Simulation summary

When CaZn4 (I4/mmm) is calculated with DFT (r2SCAN), the number of electrons in occupied 3d states per Zn atom is 10 and the mean energy of the filled zinc 3d states measured from the Fermi level is -7.65 eV.

When Ir3Zn2Ga2 (#166) is calculated with DFT (r2SCAN), the number of electrons in occupied 4p states per Ga atom is 2.3 and the mean energy of the filled gallium 4p states measured from the Fermi level is -4.33 eV.